{"formula": "BaSO4(100) surface", "sg": "Pnma, No. 62", "case": "4.4 Å thick film", "xc": "MACE-MPA-0 (machine-learned potential)", "surface formation energy [J/m2]": 0.4}